Simulation summary

According to r2SCAN+rVV10, AgPrSb₂ in P4/nmm, no. 129 has a color coordinate L* of 73, a redness (a*) of 1, a CIELAB b* (+ yellow, − blue) of 0.00 and a C* (CIELAB color) of 1. According to r2SCAN meta-GGA, Y4IrCu3 in Pmm2 has a color coordinate L* of 78, a redness (a*) of 0.00, a CIELAB b* (+ yellow, − blue) of 6 and a C* (CIELAB color) of 6.